Computed values

Formula & Symmetry & Method & Heat of formation [eV per atom] \\
\hline
Sn2GePb5 & P3m1 & GGA-PBEsol & 0.29 \\